Calculated properties

BiSbSe3 (R3m, No. 160); HSE06 with spin-orbit coupling; HSE06 direct–fundamental gap difference including SOC: 0.00 eV; SOC-induced band gap narrowing (HSE06): 0.43 eV